First-principles data

When Be4Zn2Se5Te in P3m1 (+1% biaxial strain in the (0001) plane, other dimensions held) is calculated with DFT-PBEsol, the strain-induced change in total energy is 1.876 meV per atom and the average in-plane stress (tensile positive) is 1.596 GPa.